A sheet of Sn₂ZrSe₅S was studied in WC, where its electron affinity equals 5.64 eV.